Computed values

crystal	symmetry	system	method	calculated E_g [eV]
ordered Ga0.8Al0.2P0.8As0.2	Imm2	+1.6% biaxial strain in the (010) plane, other dimensions held	HSE06	2.10